Relaxed structures from a DFT study of C on Si's site next to In on Si's site in Si (Fd-3m)

They can include metastable forms and reference structures, such as a clean host or a free molecule. Learned potentials proposed many of the starting structures, and made any amorphous part.

A periodic cell (CInSi214, net moment 1 μB), relaxed in HSE06:
216
Lattice="16.3327 0 0 0 0 16.3327 0 -16.3327 0" pbc="T T T"
Si 0.676 -15.654 0.677
Si 6.109 -15.656 0.666
Si 11.568 -15.651 0.686
Si 3.398 -12.937 0.671
Si 8.844 -12.932 0.683
Si 14.289 -12.931 0.686
Si 0.676 -10.219 0.668
Si 6.123 -10.209 0.678
Si 11.571 -10.205 0.685
Si 3.401 -7.487 0.676
Si 8.848 -7.483 0.679
Si 14.295 -7.468 0.67
Si 0.679 -4.76 0.677
Si 6.127 -4.761 0.677
Si 11.576 -4.757 0.675
Si 3.399 -2.039 0.676
Si 8.859 -2.036 0.669
Si 14.293 -2.037 0.678
Si 4.761 -14.293 2.037
Si 10.209 -14.292 2.049
Si 15.652 -14.294 2.045
Si 2.04 -11.566 2.029
Si 7.485 -11.569 2.042
Si 12.931 -11.57 2.05
Si 15.649 -8.856 2.033
Si 4.765 -8.845 2.039
Si 10.209 -8.845 2.043
Si 2.04 -6.125 2.037
Si 7.487 -6.123 2.04
Si 12.933 -6.119 2.042
Si 4.765 -3.399 2.038
Si 10.211 -3.4 2.037
Si 15.653 -3.398 2.041
Si 2.04 -0.678 2.04
Si 7.495 -0.677 2.033
Si 12.934 -0.679 2.046
Si 8.862 -15.656 3.418
Si 14.298 -15.657 3.414
Si 3.401 -15.65 3.403
Si 0.679 -12.916 3.39
Si 6.127 -12.934 3.401
Si 11.576 -12.936 3.414
Si 3.404 -10.211 3.395
Si 8.85 -10.209 3.404
Si 14.296 -10.221 3.419
Si 0.682 -7.495 3.394
Si 6.127 -7.485 3.401
Si 11.575 -7.484 3.405
Si 3.402 -4.762 3.401
Si 8.85 -4.761 3.401
Si 14.297 -4.757 3.408
Si 0.682 -2.039 3.405
Si 6.133 -2.038 3.394
Si 11.569 -2.037 3.404
Si 2.041 -14.264 4.743
Si 7.49 -14.293 4.766
Si 12.94 -14.3 4.783
Si 4.768 -11.567 4.759
Si 10.212 -11.572 4.767
Si 15.65 -11.6 4.794
Si 2.041 -8.856 4.76
Si 12.932 -8.85 4.768
Si 7.489 -8.845 4.763
Si 4.765 -6.125 4.763
Si 10.211 -6.124 4.763
Si 15.655 -6.136 4.758
Si 2.045 -3.398 4.766
Si 7.489 -3.399 4.762
Si 12.926 -3.4 4.764
Si 4.769 -0.682 4.758
Si 10.239 -0.677 4.797
Si 15.667 -0.68 4.781
Si 0.698 -15.614 6.11
Si 6.124 -15.65 6.127
Si 3.407 -12.923 6.121
Si 8.857 -12.937 6.129
Si 0.68 -10.214 6.127
Si 6.132 -10.211 6.123
Si 11.576 -10.215 6.131
Si 3.406 -7.495 6.121
Si 8.851 -7.487 6.126
Si 14.293 -7.486 6.131
Si 0.69 -4.771 6.122
Si 6.126 -4.762 6.125
Si 11.57 -4.762 6.13
Si 3.402 -2.029 6.125
Si 8.851 -2.039 6.128
Si 14.29 -2.039 6.137
Si 11.627 -15.663 6.183
Si 14.303 -12.985 6.183
Si 2.083 -0.604 7.444
Si 4.784 -14.264 7.486
Si 10.221 -14.298 7.494
Si 2.041 -11.572 7.486
Si 7.498 -11.566 7.487
Si 12.936 -11.582 7.494
Si 4.768 -8.856 7.487
Si 10.206 -8.856 7.488
Si 15.651 -8.854 7.489
Si 2.044 -6.14 7.484
Si 7.49 -6.125 7.487
Si 12.907 -6.148 7.491
Si 15.583 -3.492 7.45
Si 4.761 -3.398 7.483
Si 10.21 -3.399 7.489
Si 7.487 -0.678 7.487
Si 15.658 -14.375 7.577
Si 13.015 -0.681 7.586
Si 3.417 -15.614 8.829
Si 0.68 -12.934 8.847
Si 6.137 -12.916 8.848
Si 3.4 -10.214 8.847
Si 0.678 -7.49 8.849
Si 6.133 -7.495 8.845
Si 3.405 -4.771 8.838
Si 8.85 -4.76 8.849
Si 6.122 -2.039 8.846
Si 11.575 -2.042 8.849
Si 8.85 -15.654 8.851
Si 11.594 -12.956 8.856
Si 8.859 -10.219 8.852
Si 14.291 -10.213 8.853
Si 11.557 -7.498 8.854
Si 14.26 -4.786 8.853
In 0.491 -1.819 9.037
Si 14.446 -15.801 9.106
Si 1.95 -14.375 10.202
Si 7.482 -14.294 10.208
Si 12.961 -14.32 10.226
Si 4.733 -11.6 10.21
Si 10.222 -11.587 10.212
Si 15.647 -11.578 10.213
Si 2.039 -8.854 10.209
Si 7.494 -8.856 10.211
Si 12.928 -8.851 10.212
Si 4.769 -6.136 10.205
Si 10.236 -6.093 10.212
Si 15.65 -6.131 10.211
Si 7.487 -3.398 10.207
Si 13.012 -3.311 10.209
Si 4.746 -0.681 10.193
Si 10.216 -0.676 10.213
Si 2.076 -3.492 10.277
C 15.495 -0.528 10.365
Si 0.421 -15.801 11.414
Si 14.444 -1.785 11.416
Si 6.113 -15.657 11.562
Si 11.563 -15.639 11.583
Si 3.344 -12.985 11.557
Si 8.841 -12.931 11.571
Si 14.276 -12.921 11.584
Si 0.675 -10.213 11.569
Si 6.108 -10.221 11.564
Si 11.563 -10.207 11.574
Si 3.396 -7.486 11.567
Si 8.857 -7.468 11.566
Si 14.289 -7.488 11.571
Si 0.675 -4.787 11.6
Si 6.119 -4.758 11.563
Si 11.623 -4.707 11.561
Si 3.39 -2.039 11.57
Si 8.85 -2.037 11.567
Si 15.651 -3.311 12.848
Si 1.942 -0.681 12.845
Si 4.744 -14.3 12.92
Si 10.198 -14.285 12.938
Si 15.634 -14.32 12.899
Si 2.034 -11.582 12.924
Si 7.478 -11.57 12.929
Si 12.919 -11.56 12.941
Si 4.76 -8.85 12.928
Si 15.648 -8.851 12.932
Si 10.206 -8.839 12.93
Si 7.485 -6.119 12.927
Si 12.936 -6.109 12.924
Si 4.763 -3.4 12.934
Si 10.219 -3.394 12.925
Si 7.482 -0.679 12.926
Si 12.96 -0.666 12.9
Si 2.037 -6.148 12.953
Si 3.344 -15.663 14.233
Si 14.299 -4.707 14.237
Si 8.842 -15.651 14.292
Si 14.277 -15.639 14.297
Si 0.672 -12.956 14.266
Si 6.113 -12.937 14.284
Si 11.562 -12.926 14.298
Si 3.396 -10.215 14.284
Si 8.842 -10.205 14.289
Si 14.286 -10.207 14.297
Si 0.673 -7.498 14.303
Si 6.123 -7.484 14.286
Si 11.573 -7.475 14.287
Si 3.397 -4.762 14.29
Si 8.852 -4.757 14.284
Si 0.678 -2.042 14.285
Si 6.124 -2.037 14.291
Si 11.594 -2.033 14.266
Si 2.033 -14.298 15.639
Si 4.761 -11.572 15.648
Si 15.648 -11.587 15.638
Si 4.764 -6.124 15.649
Si 15.648 -6.093 15.624
Si 2.038 -3.399 15.65
Si 7.49 -3.4 15.649
Si 12.935 -3.394 15.641
Si 4.73 -0.677 15.621
Si 10.224 -0.678 15.636
Si 15.647 -0.676 15.644
Si 7.478 -14.292 15.651
Si 12.922 -14.285 15.662
Si 10.203 -11.565 15.657
Si 2.039 -8.856 15.654
Si 7.484 -8.845 15.651
Si 12.93 -8.839 15.654
Si 10.209 -6.12 15.651

A periodic cell (CInSi214, charge -1), relaxed in HSE06:
216
Lattice="16.3327 0 0 0 0 16.3327 0 -16.3327 0" pbc="T T T"
Si 0.676 -15.654 0.677
Si 6.109 -15.655 0.667
Si 11.569 -15.651 0.683
Si 3.397 -12.936 0.673
Si 8.844 -12.933 0.683
Si 14.289 -12.931 0.683
Si 0.675 -10.22 0.668
Si 6.123 -10.209 0.679
Si 11.571 -10.206 0.683
Si 3.401 -7.488 0.68
Si 8.848 -7.484 0.679
Si 14.294 -7.47 0.667
Si 0.678 -4.76 0.677
Si 6.127 -4.763 0.68
Si 11.575 -4.759 0.673
Si 3.398 -2.04 0.677
Si 8.858 -2.037 0.668
Si 14.292 -2.038 0.677
Si 4.759 -14.294 2.04
Si 10.209 -14.293 2.048
Si 15.65 -14.293 2.043
Si 2.038 -11.565 2.031
Si 7.484 -11.57 2.043
Si 12.931 -11.571 2.048
Si 15.649 -8.855 2.033
Si 4.763 -8.847 2.042
Si 10.208 -8.846 2.043
Si 2.038 -6.125 2.04
Si 7.485 -6.124 2.042
Si 12.932 -6.121 2.04
Si 4.763 -3.4 2.04
Si 10.204 -3.4 2.031
Si 15.651 -3.4 2.042
Si 2.038 -0.68 2.042
Si 7.494 -0.678 2.033
Si 12.931 -0.679 2.043
Si 3.399 -15.651 3.405
Si 8.86 -15.655 3.418
Si 14.298 -15.659 3.412
Si 0.679 -12.917 3.391
Si 6.124 -12.934 3.403
Si 11.576 -12.937 3.413
Si 3.401 -10.209 3.4
Si 8.848 -10.209 3.404
Si 14.294 -10.222 3.418
Si 0.676 -7.493 3.396
Si 6.123 -7.485 3.404
Si 11.572 -7.486 3.403
Si 3.397 -4.759 3.406
Si 8.847 -4.763 3.4
Si 14.29 -4.761 3.405
Si 0.678 -2.04 3.408
Si 6.131 -2.037 3.396
Si 11.555 -2.04 3.391
Si 2.034 -14.268 4.744
Si 12.906 -3.396 4.744
Si 7.487 -14.294 4.768
Si 12.939 -14.301 4.781
Si 4.764 -11.569 4.763
Si 10.21 -11.572 4.766
Si 15.649 -11.599 4.794
Si 2.038 -8.849 4.764
Si 7.485 -8.847 4.764
Si 12.932 -8.849 4.768
Si 4.761 -6.123 4.766
Si 10.207 -6.125 4.763
Si 15.656 -6.126 4.762
Si 2.037 -3.399 4.774
Si 7.487 -3.4 4.764
Si 4.765 -0.685 4.762
Si 10.238 -0.678 4.794
Si 15.655 -0.684 4.782
Si 6.122 -15.651 6.128
Si 0.699 -15.625 6.11
Si 3.404 -12.929 6.123
Si 8.854 -12.936 6.13
Si 0.678 -10.212 6.129
Si 6.127 -10.209 6.126
Si 11.575 -10.216 6.13
Si 3.397 -7.483 6.13
Si 8.847 -7.488 6.126
Si 14.29 -7.483 6.128
Si 0.666 -4.757 6.132
Si 6.121 -4.759 6.13
Si 11.567 -4.765 6.123
Si 14.264 -2.061 6.11
Si 3.395 -2.028 6.132
Si 8.85 -2.04 6.129
Si 11.626 -15.665 6.183
Si 14.303 -12.988 6.183
Si 4.783 -14.268 7.493
Si 10.22 -14.298 7.492
Si 2.04 -11.572 7.487
Si 7.496 -11.565 7.489
Si 12.936 -11.582 7.492
Si 10.204 -8.857 7.489
Si 4.763 -8.849 7.489
Si 15.651 -8.846 7.489
Si 2.037 -6.115 7.49
Si 7.487 -6.125 7.489
Si 12.906 -6.144 7.493
Si 4.753 -3.399 7.49
Si 10.211 -3.402 7.487
Si 15.575 -3.436 7.452
Si 7.485 -0.68 7.489
Si 2.075 -0.603 7.452
Si 15.66 -14.38 7.574
Si 13.018 -0.689 7.574
Si 3.417 -15.625 8.828
Si 0.681 -12.939 8.846
Si 6.136 -12.917 8.848
Si 3.398 -10.212 8.849
Si 0.678 -7.481 8.849
Si 11.555 -7.498 8.848
Si 8.85 -4.76 8.849
Si 14.264 -4.779 8.828
Si 6.119 -2.04 8.849
Si 11.577 -2.043 8.846
Si 8.85 -15.654 8.851
Si 11.595 -12.957 8.855
Si 8.859 -10.22 8.852
Si 14.293 -10.212 8.851
Si 6.131 -7.493 8.851
Si 3.395 -4.757 8.861
In 0.493 -1.854 9.034
Si 14.452 -15.813 9.101
Si 1.953 -14.38 10.2
Si 7.484 -14.293 10.209
Si 12.965 -14.327 10.217
Si 4.733 -11.599 10.21
Si 10.225 -11.586 10.21
Si 15.649 -11.579 10.21
Si 7.494 -8.855 10.211
Si 2.038 -8.846 10.209
Si 12.931 -8.846 10.209
Si 4.765 -6.126 10.203
Si 10.238 -6.094 10.21
Si 15.655 -6.106 10.204
Si 7.485 -3.4 10.209
Si 13.018 -3.315 10.2
Si 4.744 -0.684 10.204
Si 10.218 -0.678 10.21
Si 2.075 -3.437 10.285
C 15.495 -0.524 10.364
Si 0.426 -15.813 11.408
Si 14.452 -1.787 11.408
Si 6.114 -15.659 11.562
Si 11.567 -15.641 11.58
Si 3.344 -12.988 11.556
Si 8.844 -12.931 11.57
Si 14.279 -12.929 11.58
Si 0.676 -10.212 11.567
Si 6.109 -10.222 11.566
Si 11.569 -10.206 11.57
Si 3.399 -7.483 11.57
Si 8.86 -7.47 11.566
Si 14.298 -7.476 11.562
Si 0.699 -4.779 11.596
Si 6.122 -4.761 11.57
Si 11.626 -4.705 11.556
Si 3.417 -2.061 11.596
Si 8.85 -2.038 11.567
Si 15.66 -3.315 12.841
Si 1.953 -0.689 12.841
Si 4.746 -14.301 12.921
Si 10.201 -14.286 12.935
Si 15.643 -14.327 12.895
Si 2.035 -11.582 12.923
Si 7.479 -11.571 12.929
Si 12.924 -11.563 12.935
Si 4.759 -8.849 12.927
Si 10.209 -8.841 12.929
Si 15.65 -8.846 12.928
Si 7.487 -6.121 12.927
Si 12.939 -6.107 12.921
Si 10.22 -3.396 12.923
Si 7.484 -0.679 12.928
Si 12.965 -0.672 12.895
Si 2.034 -6.144 12.954
Si 4.783 -3.396 12.954
Si 3.344 -15.665 14.233
Si 14.303 -4.705 14.233
Si 8.844 -15.651 14.291
Si 14.28 -15.641 14.293
Si 0.672 -12.957 14.264
Si 6.114 -12.937 14.284
Si 11.565 -12.926 14.295
Si 3.397 -10.216 14.285
Si 8.844 -10.206 14.289
Si 14.289 -10.206 14.291
Si 0.679 -7.498 14.304
Si 6.124 -7.486 14.288
Si 11.576 -7.475 14.284
Si 3.404 -4.765 14.293
Si 8.854 -4.759 14.285
Si 0.681 -2.043 14.282
Si 6.136 -2.04 14.304
Si 11.595 -2.034 14.264
Si 2.035 -14.298 15.64
Si 4.76 -11.572 15.649
Si 15.649 -11.586 15.635
Si 10.21 -6.122 15.649
Si 15.649 -6.094 15.622
Si 2.04 -3.402 15.649
Si 12.937 -3.396 15.64
Si 4.733 -0.678 15.622
Si 10.225 -0.678 15.635
Si 15.649 -0.678 15.642
Si 7.479 -14.293 15.65
Si 12.924 -14.286 15.658
Si 10.204 -11.566 15.655
Si 2.038 -8.857 15.656
Si 7.484 -8.846 15.651
Si 12.931 -8.841 15.65
Si 4.764 -6.125 15.652
Si 7.496 -3.4 15.656
